HSE06 run on Sr₂InBiP (#11) finished: calculated VBM–CBM gap = 0.00 eV
r2SCAN run on La₁₂Co₅Sb (#71) finished: formation energy = -0.16 eV/atom